Crystal  Space group  System  Functional  Remark  Result
Zr on Ru's site in amorphous Ru80P20  -  mean over sites  PBEsol on r²SCAN geometries  not checked against measurements; a learned potential made the glass; only 2 sites gave a value; sites were chosen for an easy hop of the host's atom  E$_{b}$(solute–V_Ru), neighbouring pair, positive for attraction 0.32 eV
CaF2  Fm-3m  La on Ca's site next to O on F's site, charge 0, C3v symmetry, local vibrational mode: the only one, mainly a stretch of La-O  DFT (r2SCAN)  -  fractional contribution of the defect's oxygen atom to the kinetic energy of the mode 0.77; fractional contribution to the mode kinetic energy from a La neighbour 2.18 Å away from the O of the defect 0.04; angle of the mode eigenvector to a ⟨111⟩ axis at the defect's oxygen atom 0 degrees
β-Si3N4  P63/m  P on Si's site next to a vacancy of N, on the N site with 3 Si neighbours at a mean 1.74 Å, net spin 0 μB at charge -2 and 1 μB at charge -3  DD-r²SCAN  it has rearranged away from the named sites  E(-3/-2) - E$_{VBM}$ 4.43 eV; E$_{CBM}$ - E(-3/-2) 2.52 eV
gaseous WF2Cl3  -  name: trichlorodifluorotungsten  binary-encounter-Bethe (BEB) theory on G0W0 levels//ωB97X-D3(BJ)  not checked against measurements  total electron-impact ionization cross section at 70 eV 16.4 Å²; total electron-impact ionization cross section at 100 eV 16.2 Å²; total electron-impact ionization cross section at 200 eV 13.2 Å²; total electron-impact ionization cross section at 500 eV 7.93 Å²; total electron-impact ionization cross section at 1000 eV 4.86 Å²
an intermediate of the gas-phase insertion HfCl4 + SiHCl → Hf(SiHCl2)Cl3  -  singlet, with both the old and the new bonds, off the path  ωB97X-D3(BJ)  -  S$_{rel}$ (298 K, 1 bar, separated reactants as zero) -166.7 J/(mol K); Hf–H distance for the extra bond between the two reactants 2.12 angstrom; Mayer bond index of the additional Hf–H bond joining the two reactants 0.25; Hf–Cl distance for the extra bond between the two reactants 2.62 angstrom; Mayer bond index of the additional Hf–Cl bond joining the two reactants 0.44; sum of Hirshfeld atomic charges Σq over the fragment from reactant 1 -0.09 e
amorphous oxide of Ga and Zn in the atomic ratio 1:1  -  O atom (bonded to 2 Ga and 2 Zn; 2.88 Å from the defect) at interstitial H (charge -1; as a hydroxyl; nearest metals Zn at 2.5 Å, Zn at 2.6 Å, Zn at 3.0 Å, Ga at 3.0 Å and Zn at 3.2 Å)  DFT (r2SCAN)  not checked against measurements; a learned potential made the glass; metals trap two of the electrons; without the cell's charged background, about 0.2 eV higher per unit of positive charge; with the core hole its sign may differ  O 1s binding energy shift in the initial-state approximation, relative to the O mean in the pristine film 0.42 eV; O 1s BE shift (initial state only, same atom, defective minus pristine) -0.13 eV
baddeleyite-type HfO$_{2}$  -  V$_{\mathrm{O}}$–Sc$_{\mathrm{Hf}}$ center, charge +2, spin 1/2, on the O site with 3 Hf at a mean 2.08 Å, about C1 symmetry, nucleus: Hf with 7 O at 2.04 to 2.26 Å, 4.61 Å from the atom with the most spin  DD-PBE0 on HSE06 geometries  -  ∫(ρ↑ − ρ↓) dV over the atom's Voronoi cell 0.002 electrons
Si$_{0.5}$Ge$_{0.5}$(100)-(2×1) with its dimer atoms each bearing one F  -  etch step (*Ge)GeF3 + F2(g) → *GeF + GeF4(g) (F2 breaking the last Ge-Ge back bond; once the site has reacted with 2 F2), 1.22 nm² surface cell  HSE06-D3(BJ)//r²SCAN+rVV10  not checked against measurements; one random arrangement of the alloy  reaction energy from the separated reactants to the separated products -5.16 eV
cleavage of the Ge-N bond by aqueous F⁻ in the GeF$_{3}$-NHGe(OH)$_{3}$ cluster model of an oxidized Ge nitride surface  -  1 M etchant, 3 more waters treated explicitly, associative channel  ωB97M-V/SMD//B3LYP-D4  this method missed its lab check  Δ‡G at 25 °C (greatest increase from the reactants or any preceding local minimum) 48.9 kJ mol⁻¹; log₁₀(k$_{TST}$/s⁻¹) per bond (25 °C, [etchant] = 1 M) 4.2
a regular Si-Si bond near the interface of SiO2 on Si(001) (model 3)  -  1.6 Å into the Si from interface 1, total charge 0, reaction: Si-Si + H2S → Si-SH + H-Si  hybrid DFT (HSE06)  one path at one site in one model; an end point may not be fully relaxed; more than one step, with one saddle converged; the products have a lower arrangement; not checked against measurements  E$_{a}$,rev 1.08 eV
InP  F-43m  As on P's site at the In core of the 30° Shockley partial, Burgers vector 1/6⟨112⟩, line along ⟨110⟩, glide plane (111), core structure: glide set, with its core atoms paired along the line, one defect per 16.7 Å of line  HSE06 on r²SCAN geometries  the same calculation in r2SCAN missed its lab check in Si  dislocation binding energy of the defect with charge 0, positive if attractive 0.11 eV
α-cristobalite SiO2(101) with 4.9 single silanols per nm²  -  band of the Si-O stretch of O bonded to Ru and Si (one mode per cell) at the reacting site after the step O-Ru(C5H5)* + H2O → O-Ru(OH)* + CpH (earlier: RuCp2 binds at O-H and loses Cp as CpH), 1.6 nm² cell  DFT (PBEsol)  the product may have lower forms  avg. bond length (stretching bonds) 1.618 angstrom
Ba-substituted polar orthorhombic Hf$_{0.5}$Zr$_{0.5}$O$_{2}$ with Ba on 3.12% of cation sites and 1.56% of the O sites vacant to compensate it  -  (111) film under -3% biaxial strain, one quasirandom Zr$_{16}$Hf$_{15}$BaO$_{63}$ supercell, lowest of the unconstrained polarization-reversal paths found, 32 f.u. reversed  r²SCAN+rVV10  not checked against measurements  energy barrier to polarisation reversal, ΔE$_{b}$ 21.6 meV per formula unit
adlayer of IrCp on Ir(100)  -  surface cell area 1.86 nm²  r²SCAN+rVV10//rev-vdW-DF2  not checked against measurements  ΔE$_{f}$ per adsorbate at 3.8 nm^-2 vs. Ir(s), CH$_{4}$(g), H$_{2}$(g), mean 5.00 eV; ΔE$_{f}$ per adsorbate at 4.3 nm^-2 vs. Ir(s), CH$_{4}$(g), H$_{2}$(g), mean 5.27 eV; ΔE$_{f}$ per adsorbate at 4.8 nm^-2 vs. Ir(s), CH$_{4}$(g), H$_{2}$(g), mean 5.56 eV
single In adatom at a square-microfacet (A-type) step on the Ag(111) surface  -  -  DFT (PBEsol)  the same calculation in r2SCAN+rVV10 missed its lab check on barriers  E$_{a}$ for hopping on the upper terrace 0.049 eV; energy barrier for hops parallel to the step, at its lower edge 0.230 eV; E$_{a}$ for step descent by hopping (initial state at the upper step edge) 0.290 eV; ΔE$_{ES}$ for the hopping mechanism, E$_{TS}$(descent) − E$_{TS}$(terrace) 0.256 eV; step-down diffusion barrier via atomic exchange, relative to the upper-edge site 0.232 eV; saddle-point energy for step descent by exchange relative to the terrace-diffusion saddle point 0.199 eV
Sn–O bond cleavage in Sn(OH)$_{3}$-OSn(OH)$_{3}$ (a cluster model of SnO$_{2}$) by HF$_{2}$⁻ in aqueous solution  -  4 additional explicit water molecules, 1 M etchant, pathway in which the metal first binds the incoming group  ωB97M-V/SMD//B3LYP-D4  this method missed its lab check; includes the metal's uptake of water; the metal may hold too few waters; forms with a further bridge, which can be much lower, were left out  E$_{el}$(reactant complex) − E$_{el}$(separated reactants) -185.9 kJ mol⁻¹; E$_{elec}$ rel. to isolated reactants (TS1, Sn-F formation/H transfer) -146.7 kJ mol⁻¹; relative electronic energy of IM1 with the bond uncleaved and a new non-water group on the metal center (separated reactants as zero) -212.4 kJ mol⁻¹; electronic energy of the second transition state relative to the separated reactants, Sn-F forms and H transfer -179.1 kJ mol⁻¹; ΔE$_{el}$ of INT2 vs. separated reactants (scissile bond intact, new non-aqua ligand on the metal) -243.8 kJ mol⁻¹; E$_{elec}$(TS3, Sn–O cleavage) − ΣE_elec(isolated reactants) -189.6 kJ mol⁻¹